Simulation summary

| compound | space group | method | calculated bandgap energy [eV] |
|---|---|---|---|
| LiOH·2H₂O | Cm | r²SCAN+rVV10 | 5.44 |